With GW (G0W0@PBE), we obtain for ruthenium diselenide (RuSe2) in No. 58 a calculated direct gap Eg,dir of 1.045 eV.

Calculations on GaAl2BN4 in Pm with PET-OMat-S (machine-learned potential) yield a formation energy from the elements of -1.0 eV atom⁻¹.

With PBE, we obtain for NaInBr4 in No. 166 a formation energy from the elements of -1.0 eV atom⁻¹.

Calculations on SnSiO4 in No. 65 (uniaxially strained by -0.5% along [001]) with PBE yield a cell volume per atom of 10 Å³/atom.

Calculations on IrCoAl2 in No. 225 (uniaxially strained by -1% along [111]) with MACE-MPA-0 (machine-learned potential) yield a cell volume per atom of 13 Å³/atom.

With PET-OMat-S (machine-learned potential), we obtain for InSc2GaN4 in I-4m2 (+1.5% shear strain between [100] and [001]) a strain energy of 0.292 meV/atom and a shear stress of 1.963 GPa.

With PBEsol, we obtain for CdZnSi2O6 in No. 146 (+4.5% biaxial strain parallel to (0001)) a strain energy of 54.00 meV/atom and a half-trace of the in-plane stress tensor (compression negative) of 18.84 GPa.

With rev-vdW-DF2, we obtain for a 2D slab of WMoTe4 an average in-plane Young's modulus of the sheet of 84.31 N/m.

With r2SCAN, we obtain for vaterite calcium carbonate (Ama2 model) a total energy with respect to the Pnma structure of 33.52 meV/atom.

With r2SCAN, we obtain for SbFeO3 in No. 160 (uniaxially strained by -1.5% along [0001]) a lattice parameter a of 5.643 Å, a unit-cell edge length c of 7.014 Å, a volumetric mass density of 5.810 g/cm^3, a mean nearest-neighbour distance of 1.940 Å, a shortest Fe nearest-neighbour distance of 1.918 Å and a largest Fe–ligand distance in the first coordination shell of 1.918 Å.

With LDA, we obtain for a 2D slab of HfVSe2Te2 a total magnetic moment per atom of 0.2 Bohr magnetons per atom.

With GW (G0W0@PBE), we obtain for cubic BAs in F-43m (-0.8% biaxial strain in the (001) plane) a calculated energy band gap of 1.8 eV. Experimentally, unstrained BAs (zincblende, F-43m) has a band gap of 1.82 eV.

With PBEsol, we obtain for WMo in No. 67 (+1.6% biaxial strain parallel to (001), zero out-of-plane strain) a mean nearest-neighbour distance of 2.732 Å, a shortest W nearest-neighbour distance of 2.736 Å and a largest W–ligand distance in the first coordination shell of 2.765 Å.

With PBE, we obtain for SnSi7 in Pm a cell volume per atom of 22 Å³/atom.

Calculations on Lu2RhCoC2 in Pmmm with MACE-MPA-0 (machine-learned potential) yield a bulk modulus B of 142 GPa.

Calculations on CaAu2ZrS4 in No. 7 with HSE06 yield a calculated energy band gap of 2.0 eV.

Calculations on Pb2HfTiO6 in Pmm2 (-1.6% biaxial strain in the (001) plane) with MS2 yield a conduction-band effective mass of 0.32 m_0.

With PBEsol, we obtain for Ti3N2O3 in No. 36 a calculated direct gap Eg,dir of 1.822 eV.

Calculations on magnesium silicon nitride (MgSiN2) in No. 166 with LDA yield a cell volume per atom of 8 Å³/atom.

Calculations on MnFe in No. 187 with r2SCAN yield a lattice parameter a of 2.449 Å, a unit-cell edge length c of 3.896 Å, a volumetric mass density of 9.089 g/cm^3 and a mean nearest-neighbour distance of 2.407 Å.

With PBEsol, we obtain for Ti2NbN3 in Fmmm a cell volume per atom of 10 Å³/atom.

Calculations on Ga3AlAs4 in No. 6 with GW (G0W0@PBEsol) yield a calculated direct gap Eg,dir of 1.040 eV. Experiment gives Ga0.75Al0.25As (alloy, F-43m) a band gap of 1.81 eV (film, 300 K, direct, reflectivity).

Calculations on Mn2CoNi in No. 123 with r2SCAN (remark: doubtful) yield an electron spin polarization in an energy window around EF of 67.95 %.

Calculations on VWN2Se2 in P4/mmm (+3% biaxial strain in the (001) plane, other dimensions held) with PBE yield a calculated energy band gap of 0.0 eV.